| Crystal | Symmetry | Case | Theory | Remark | Result |
|---|---|---|---|---|---|
| tetragonal Na₂Zn₂SiSe | P4mm, No. 99 | - | DFT-PBEsol | without LO-TO splitting | highest zone-center phonon frequency 299 cm⁻¹ |
| trigonal TiSSe | P3m1, No. 156 | - | PBE+SOC | - | density of states within about 0.2 eV of the Fermi level 0.255 states/eV per atom; mean Fermi velocity 3.604 10⁵ m/s |
| trigonal Cd₂ZnS₂Se | P3m1, No. 156 | - | DFT-PBE | - | lowest optical phonon at the zone centre (negative if imaginary) 40.28 cm⁻¹ |
| rhombohedral Rh₃Cu₃Al₂ | R-3m, No. 166 | - | DFT-PBE | - | lattice constant a 4.256 Å; lattice constant c 20.87 Å; density 8.419 g/cm³; mean distance to the nearest neighbour 2.531 Å |
| orthorhombic In₂AlP₂Sb | Imm2, No. 44 | - | PET-OMat-S (machine-learned potential) | - | shear modulus (Hill average) 28.27 GPa; Young's modulus (Hill average) 72.27 GPa; Poisson's ratio (Hill average) 0.278; Vickers hardness (empirical estimate) 4.268 GPa; longitudinal speed of sound in a polycrystal 4.555 km/s; transverse speed of sound in a polycrystal 2.525 km/s |
| rhombohedral B₄N₃P | R-3m, No. 166 | +3% shear strain between [1-100] and [11-20] | HSE06@PBE | - | calculated band gap 3.52 eV |
| Zr2GeSiO8 | I-4 | - | DFT (r2SCAN) | doubtful | mean electron effective mass 1.91 electron masses |
| KLaMn2O6 | P4/mmm | no spin | DFT-PBEsol | - | volume 10.6 Å³ per atom |